DFT results

## TaVSe5 (space group Pm)
r2SCAN+D3(BJ)-ATM results
DOS within ~0.2 eV of EF: 0.539 states/eV per atom
electron spin polarization in an energy window around EF: 41.72 %
highest spin moment of any atom: 1.324 Bohr magnetons

## monoclinic CdZn3S2SeTe (space group Cm, No. 8)
WC results
computed lowest direct bandgap: 0.334 eV